DFT results

According to r2SCAN+U, monoclinic Pu3AgK4O12 (space group #12) has a minimum plutonium–oxygen bond distance d_min of 1.86 Å, a minimum silver–oxygen bond distance d_min of 2.39 Å and a minimum potassium–oxygen bond distance d_min of 2.93 Å.

At the DFT-r2SCAN level, monoclinic Sc6P2SeS3 (space group #12) shows an average Sc Bader charge of 1.66 e, an average P Bader charge of -1.93 e, an average Se Bader charge of -1.43 e and an average S Bader charge of -1.55 e.

At the DFT-r2SCAN level, orthorhombic In4HfSc3 (space group #51) shows a density of states at the Fermi level with spin-orbit coupling of 0.50 per eV per atom.

At the DFT-r2SCAN level, rhombohedral AlZn2MgY4 (space group #166) shows an unscreened Drude plasma frequency ħω_p of 3.55 eV, a lowest of the three principal unscreened plasma energies of 3.46 eV, a lowest plasmon excitation energy of 12.63 eV, a solar absorptance of an opaque sample of 48 %, a visible light transmittance of a 10 nm film of 22 % and a hyperbolic window width of 0.00 eV.

At the DFT-r2SCAN level, Sc2MgZrRh4 (space group R-3m) shows an interband part of Im ε(ω) at a photon energy of 0.5 eV of 89, an interband part of Im ε(ω) at a photon energy of 0.75 eV of 49, an interband part of Im ε(ω) at a photon energy of 1 eV of 39, an interband part of Im ε(ω) at a photon energy of 1.25 eV of 31, an interband part of Im ε(ω) at a photon energy of 1.5 eV of 21 and an interband part of Im ε(ω) at a photon energy of 2 eV of 11.

At the DFT-r2SCAN level, orthorhombic In5AgSc6 (space group #65) shows a K_0 of 74 GPa.

At the DFT-r2SCAN level, orthorhombic CrThB4 (space group #55) shows an average volume of thorium atoms by Bader partitioning of 18.1 Å³, an average volume of chromium atoms by Bader partitioning of 9.9 Å³ and an average volume of boron atoms by Bader partitioning of 9.1 Å³.

At the DFT-r2SCAN level, orthorhombic Cu5Ir5La2 (space group #47) shows an atomic volume of 16.4 Å^3/atom.

At the r2SCAN+rVV10 level, tetragonal ScSrSb (space group #139) shows a total magnetic moment per atom of 0.26 μ_B/atom.

At the DFT-r2SCAN level, rhombohedral Pd4W (space group #166) shows an atomic volume of 15.1 Å^3/atom.

At the DFT-r2SCAN level, Zr6PdZn (space group Pm-3) shows a nearest-neighbour Zr–Zr distance of 2.73 Å, a minimum zirconium–palladium bond distance d_min of 3.06 Å and a minimum zirconium–zinc bond distance d_min of 3.07 Å.

According to DFT-r2SCAN, CmFeC2 (space group Amm2) has a Fermi-level density of states projected onto Cm 6d orbitals (eV⁻¹ per Cm atom) of 0.072, a Fermi-level density of states projected onto Cm 5f orbitals (eV⁻¹ per Cm atom) of 0.022, a Fe 3d PDOS at E_F (states/eV/Fe atom) of 0.23 and a C 2p PDOS at E_F (states/eV/C atom) of 0.027.

At the r2SCAN+rVV10 level, monoclinic PaTlCs2S4 (space group #10) shows a theoretical minimum direct band gap of 1.46 eV and a theoretical electronic band gap E_g with SOC included of 1.01 eV.

At the r2SCAN + spin-orbit coupling level, TlBa2SbO6 (space group Fm-3m) shows a spin splitting of the valence band of 0.00 meV, a valence-band spin-splitting coefficient α of 0.00 eV Å, a spin splitting Δ_CB of 0.00 meV and a conduction-band spin-splitting coefficient α of 0.00 eV Å.

At the DFT-r2SCAN level, VRh3Zn2 (space group P4/mmm) shows a colour parameter L* of 81, a colour parameter a* of -3, a CIELAB b* of 1 and a CIELAB chroma of 3.

According to DFT-r2SCAN, orthorhombic Fe2Er3Ge3 (space group #63) has an average Er Bader charge of 1.49 e, an average Fe Bader charge of -0.24 e and an average Ge Bader charge of -1.33 e.

According to r2SCAN+rVV10, monoclinic ULi2Rb2S4 (space group #12) has a number of electrons in occupied 4p states per Rb atom of 6.0, a Rb 4p-band center vs. VBM (occupied states) of -11.39 eV, a number of electrons in occupied 6d states per U atom of 2.4, a number of electrons in occupied 5f states per U atom of 2.9, a U 5f-band center vs. VBM (occupied states) of -0.75 eV and a number of electrons in occupied 3p states per S atom of 4.9.

At the DFT-r2SCAN level, LaRu2Ga2 (space group I4/mmm) shows a formation energy from the elements of -0.48 eV/atom.

According to DFT-r2SCAN, W2RuIr5 (space group Amm2) has a wavelength at the reflectance minimum of 610 nm and a reflectance at the dip of 56 %.

According to DFT-r2SCAN, tetragonal Zn2V (space group #139) has an elastic stiffness constant C11 of 216 GPa, an elastic stiffness constant C12 of 30.0 GPa, an elastic stiffness constant C13 of 82.4 GPa, an elastic stiffness constant C33 of 184 GPa, an elastic stiffness constant C44 of 98.3 GPa and an elastic stiffness constant C66 of 13.0 GPa.

At the DFT-r2SCAN level, monoclinic PtCu2Ho2Ba3O10 (space group #12) shows an effective hole mass along a direction 14° from the a axis of 4.5 m_e, a b-axis hole effective mass of 4.9 m_e and a hole effective mass at 14° from the normal to the ab plane of 22 m_e.

At the DFT-r2SCAN level, tetragonal Al4CoCa2Ge2 (space group #139) shows a ρλ along the worst axis of 80.0 ×10⁻¹⁶ Ω m².

According to r2SCAN+rVV10, orthorhombic TiBa3As4 (space group #62) has a convex hull distance ΔE_hull of 26 meV/atom, a cohesion energy of 4.23 eV/atom and a volumetric mass density of 5.15 g/cm³.

At the DFT-r2SCAN level, tetragonal Ga3WTi4 (space group #139) shows a density of states at the Fermi level with spin-orbit coupling of 0.60 per eV per atom.